[r2SCAN meta-GGA] cubic Zn4P6N12Se (I-43m), neutral N monovacancy, pure-element reservoirs, 46-atom supercell: energy of formation = 4.02 eV
[DFT (PBEsol)] hexagonal LaAl3Ge2 (P6_3/mmc), neutral Ge monovacancy, pure-element reservoirs, 48-atom supercell: energy of formation = 1.14 eV
[HSE06 hybrid DFT] Tl2PtCl5Br (I4mm), neutral Pt vacancy, 36-atom cell, from the pure elements: energy of formation = 4.19 eV
[HSE06 hybrid DFT] monoclinic Bi2InO4F (C2/m), neutral O self-interstitial, pure-element reservoirs, 24-atom supercell: energy of formation = 2.10 eV
[TM] tetragonal Ca2LaAlN (P4/mmm), neutral Ca antisite on the La site, pure-element reservoirs, 30-atom supercell (remark: doubtful: it includes the strain energy of another functional's geometry): energy of formation = 0.57 eV
[SevenNet-l3i5 (machine-learned potential)] rhombohedral Mn2Cr3AlS8 (R-3m), neutral Al antisite on the Mn site, pure-element reservoirs, 28-atom supercell: energy of formation = -1.02 eV
[HSE06 hybrid DFT] tetragonal ZrTi4Fe5 (P4/mmm), neutral Zr monovacancy, pure-element reservoirs, 40-atom supercell (remark: doubtful: it includes the strain energy of another functional's geometry): energy of formation = 3.72 eV
[WC] rhombohedral Cs2SnHgBr6 (R-3), neutral Cs monovacancy, pure-element reservoirs, 30-atom supercell (remark: doubtful: it includes the strain energy of another functional's geometry): energy of formation = 4.43 eV
[AM05] SrCaPb2Te4 (P2/m), neutral Pb interstitial, 32-atom cell, from the pure elements (remark: doubtful: it includes the strain energy of another functional's geometry): energy of formation = 1.98 eV
[r2SCAN meta-GGA] Rb2Ni3S4 (Fmmm), neutral S-on-Ni antisite (site 2 of 2), 36-atom cell, from the pure elements: energy of formation = 2.42 eV
[r2SCAN meta-GGA] tetragonal CaY2Cu (P4/mmm), neutral Y self-interstitial, pure-element reservoirs, 32-atom supercell: energy of formation = 1.93 eV
[r2SCAN meta-GGA] trigonal CdHgSSe (P3m1), neutral Se monovacancy (site 2 of 3), pure-element reservoirs, 36-atom supercell: energy of formation = 1.71 eV